Task: estimate the r2SCAN+rVV10 result for MoO2Br2 adsorbed on bare Co(0001) (0.84 nm² cell) (remark: the adsorbed molecule has a nearly broken bond).
Answer: molecular E_ads, negative for exothermic adsorption -3.11 eV

Q: What does r2SCAN give for planar-constrained hexagonal h-GaN with 25% of the cations replaced by Zn and 12.5% by Nb (stress-free, Ga₃₀Zn₁₂Nb₆N₄₈ SQS supercell, one configuration) (remark: not checked against measurements)?
A: The relative energy with respect to the wurtzite phase is 284.8 meV per formula unit.

Task: estimate the BEEF-vdW + harmonic transition-state theory on rescaled rev-vdW-DF2 geometries and vibrations result for outward N diffusion at Ru(101̄0) (1.4 N atoms/nm², from the most stable subsurface site within 2.15 Å of the surface to the most stable surface site) (remark: almost no barrier, so only a formal rate).
Answer: log₁₀[k(200 °C)/s⁻¹] 13.0, log₁₀[k(300 °C)/s⁻¹] 12.9 and log₁₀[k(400 °C)/s⁻¹] 12.9

Task: estimate the HSE06 on r2SCAN+rVV10 geometries result for wurtzite Al₀.₆₇Sc₀.₃₃N containing 8.33 at.% gadolinium relative to total cations (0 GPa, one Al₂₈Sc₁₆Gd₄N₄₈ quasirandom supercell, lowest of the unconstrained ferroelectric switching paths found, 48 formula units) (remark: not checked against measurements).
Answer: energy barrier to polarisation reversal, ΔEb 60.0 meV per formula unit

Task: estimate the DD-RSH-CAM result for Zn on Ta's site in Aurivillius-phase SrBi2Ta2O9 (Cmc21) (remark: this charge state isn't settled).
Answer: distance between Zn and its nearest neighbor O in the -3 charge state 1.99 Å and Δr(Zn) from the lattice site, q = -3 0.10 Å

Task: estimate the HSE06 result for interstitial H near the interface of monoclinic HfO2(001) on amorphous SiO2 (5.6 Å into the monoclinic HfO2 from interface 2, bonded to 1 O at charge +1, bonded to 3 Hf at charge -1) (remark: one site in one model; the H stays a proton, with its electrons on the stack's own atoms).
Answer: net spin moment of the cell at charge 0 1 μB, d(H–O), shortest bond of the H atom, q = 0 1.005 Å, IAO-based partial atomic charge on H at total charge 0 0.31 e and maximum Hirshfeld spin moment on a single atom (Hf), charge state 0 0.26 μB

Task: estimate the LAK on r2SCAN geometries result for an In atom (bonded to 6 O; 3.53 Å from the defect) at interstitial H (charge -1; as a hydroxyl; nearest metals In at 2.5 Å, In at 2.8 Å, In at 2.8 Å, Ga at 2.8 Å and Zn at 2.9 Å) in amorphous InGaZnO_x (In/Ga/Zn molar ratio 10/1/1) (remark: such values missed their lab check, which had only other elements; a learned potential made the glass; it may ionize in a larger cell; metals trap two of the electrons, and in HSE06 such forms are almost never as stable as charge +1; includes a lasting rearrangement of the glass).
Answer: ¹¹⁵In NMR quadrupolar coupling parameter C_Q -104 MHz

Task: estimate the LAK on r2SCAN geometries result for an O atom (bonded to 2 In and 2 Zn; 2.67 Å from the defect) at interstitial H (charge -1; as H on metal; nearest metals Zn at 1.6 Å, Zn at 1.9 Å, In at 2.7 Å, Zn at 2.9 Å and Zn at 2.9 Å) in non-crystalline In-Zn oxide of metal composition In:Zn = 1:3 (remark: such values missed their lab check; a learned potential made the glass; usually not the lowest form at this charge; includes a lasting rearrangement of the glass).
Answer: nuclear quadrupole coupling constant C_Q of ¹⁷O -1.97 MHz

Task: estimate the RPBE//rev-vdW-DF2 result for the (102) facet of RhSi (rhodium monosilicide) (No. 62) (outer planes as cut: Rh/Si/RhSi/Si at depths of 0.0/0.1/0.5/0.8 Å, axes: 5.6 × 3.1 × 6.4 Å) (remark: not checked against measurements).
Answer: specific surface energy 2.07 J m-2

Task: estimate the r2SCAN on HSE06 geometries result for the C_O-Sn_Si complex in low quartz (silicon dioxide) (charge -1, spin 1/2, about C1 symmetry, nucleus: Sn with 3 O at 1.96 Å and 1 C at 2.02 Å, part of the defect, 2.02 Å from the atom with the most spin) (remark: the isotropic part lacks core polarization).
Answer: isotropic ¹¹⁹Sn hyperfine coupling constant A_iso 688 MHz and anisotropic ¹¹⁹Sn hyperfine coupling constant b (A∥ = a + 2b) -34.7 MHz

Q: What does r2SCAN-D4//ωB97X-D3(BJ) give for the gas-phase electron-impact dissociative ionization InCl(OH₂) + e⁻ → Cl⁺ + In(OH₂) + 2e⁻ (remark: not checked against measurements)?
A: The thermodynamic energy threshold E_thr at 0 K is 17.69 eV.

Q: What does harmonic transition-state theory on r2SCAN+rVV10//rev-vdW-DF2 give for the surface reaction Me-amd(ads) + H₂O(ads) → HMe-amd(ads) + OH(ads) on Rh(111) (HMe-amd: N,N'-dimethylacetamidine, Me-amd: N,N'-dimethylacetamidinate) (remark: the same calculation in rev-vdW-DF2 missed its lab check on barriers; the slab's lower magnetic state isn't used)?
A: The log10 of the forward rate coefficient in s⁻¹ per surface site at 200 °C, for unit coverages of the reactants is 9.1, the log10 of the forward rate coefficient in s⁻¹ per surface site at 300 °C, for unit coverages of the reactants is 9.2, the log10 of the forward rate coefficient in s⁻¹ per surface site at 400 °C, for unit coverages of the reactants is 9.2 and the log10 of the reverse rate constant in s⁻¹ at 300 °C, per site at unit coverages is 11.4.